With PET-OMAD-S (machine-learned potential), we obtain for LaAg6Si2 (P4/mmm) a lowest optical phonon frequency at Γ (imaginary shown as negative) of 77.37 cm^-1.
With PBEsol, we obtain for YTaO4 (P-4m2) (at 2.5 GPa) a lowest optical phonon frequency at Γ (imaginary shown as negative) of -155.7 cm^-1.